Simulation summary

crystal; symmetry; system; theory; remark; result
MoC; P-6m2; Ga migration by the vacancy mechanism, on Mo's site, paired with a vacancy of Mo; DFT (r2SCAN); -; "Bader charge on Ga in the most stable configuration 0.69 e; Ga magnetic moment in the lowest-energy configuration 0 Bohr magnetons; relaxation volume Ω_rel of the lowest-energy state -3.5 Å³; shortest Ga-C distance in the lowest-energy state 2.18 Å; shortest Ga-Mo distance in the lowest-energy state 2.78 Å"
bare GaN(10-10) surface; -; "surface Ga atom (bonded to H and 3 N; 0.1 Å above the adsorbate-free surface's top heavy atom; one of 2 alike) beside reacted Si2H6 (split into H4Si2 (on N) and 2 × H (on Ga)), surface coverage 1.01 nm⁻²"; r²SCAN on r²SCAN+rVV10 geometries; other products may be lower; "ground-state Bader charge of Ga 1.46 e; Bader charge on Ga in the core-hole state, including the charge of the hole 1.77 e"
adsorbate-free Pt(111); -; "Ga atom (in CH3Ga; bonded to C, and to 3 Pt of the surface) of reacted GaMe3 (split into CH3Ga (on Pt) and 2 × CH3 (on Pt)), surface coverage 0.94 nm⁻²"; r²SCAN on r²SCAN+rVV10 geometries; other products may be lower; "ground-state Bader charge of Ga 1.01 e; Bader charge on Ga in the core-hole state, including the charge of the hole 1.05 e; gain in QTAIM electron population of the adsorbate due to the core hole (exaggerates the charge transfer) 0.94"